Formula, Symmetry, Method, Result
Mg4Sn2STe5, P3m1, DFT (PBEsol), lowest optical phonon at the zone centre (negative if imaginary) 35.12 cm⁻¹
ordered HgSe0.75S0.25, #9, MVS, mean electron effective mass 0.36 electron masses